{"compound": "Ag3Al2GaO6", "space_group": "C2/m", "method": "r2SCAN", "effective mass of electrons [m₀]": 0.46}
{"compound": "AlB2N3", "space_group": "P-4m2", "system": "+1.5% (001) biaxial strain, out-of-plane dimension fixed", "method": "HSE06+BSE", "refractive index at λ = 589 nm from the Bethe–Salpeter equation": 2.200}
{"compound": "NiAs-type titanium monoselenide", "system": "biaxially strained by -1% in the (11-20) plane", "method": "r2SCAN", "wavenumber of the lowest-lying optical phonon at the Brillouin zone centre (negative if imaginary) [cm^-1]": 173.1}
{"compound": "dinickel germanide", "space_group": "P6_3/mmc", "system": "biaxially strained by -1% in the (0001) plane", "method": "LDA", "remark": "without LO-TO splitting", "highest optical phonon frequency at Γ [cm^-1]": 324}